DFT results

* IrNiSi₂ [Pmm2], (110) surface plane, 6.7-Å-thick slab: GGA-PBEsol near-Fermi-level density of states (DOS, window half-width ≈ 0.2 eV) 0.408 states/eV per atom
* MgIn [P4/mmm], (110) surface, 6.9 Å film: DFT-LDA near-Fermi-level density of states (DOS, window half-width ≈ 0.2 eV) 0.526 states/eV per atom
* PdSi [P2₁3]: WC near-Fermi-level density of states (DOS, window half-width ≈ 0.2 eV) 0.303 states/eV per atom
* Ge₂NbTi [Cmmm], (010) surface plane, 9.5-Å-thick slab: r²SCAN near-Fermi-level density of states (DOS, window half-width ≈ 0.2 eV) 0.618 states/eV per atom
* ReSi₄V, (100)-oriented film, ~8 Å thick ({001} of the parent tetragonal lattice): GGA-PBE near-Fermi-level density of states (DOS, window half-width ≈ 0.2 eV) 0.664 states/eV per atom
* 4H hexagonal Ag, (0001) surface plane, 16.9-Å-thick slab: GGA-PBE near-Fermi-level density of states (DOS, window half-width ≈ 0.2 eV) 0.295 states/eV per atom
* CoNiRu₂ [Pmmm], (110) surface plane, 4.2-Å-thick slab: GGA-PBEsol near-Fermi-level density of states (DOS, window half-width ≈ 0.2 eV) 1.301 states/eV per atom, spin polarisation in the vicinity of the Fermi level -7.93 %, maximum site-projected spin moment 1.022 μ_B
* W [Im3̄m], (110) surface plane, 11.2-Å-thick slab: LDA+SOC near-Fermi-level density of states (DOS, window half-width ≈ 0.2 eV) 0.659 states/eV per atom
* ordered W₀.₅Mo₀.₅Si₂ [Cmmm], (100) surface plane, 9.0-Å-thick slab: GGA-PBEsol near-Fermi-level density of states (DOS, window half-width ≈ 0.2 eV) 0.463 states/eV per atom
* NaO₄TiW [P3m1], 2D sheet, 2-layer slab: r²SCAN+D3(BJ) near-Fermi-level density of states (DOS, window half-width ≈ 0.2 eV) 0.394 states/eV per atom, spin polarisation in the vicinity of the Fermi level 42.72 %, maximum site-projected spin moment 0.408 μ_B
* LaSbTe [P4/nmm]: DFT-LDA (remark: doubtful) near-Fermi-level density of states (DOS, window half-width ≈ 0.2 eV) 0.229 states/eV per atom
* CoAg2Cu [P4mm], (110) surface, 3.8 Å film: GGA-PBEsol near-Fermi-level density of states (DOS, window half-width ≈ 0.2 eV) 0.631 states/eV per atom, spin polarisation in the vicinity of the Fermi level -61.61 %, maximum site-projected spin moment 1.834 μ_B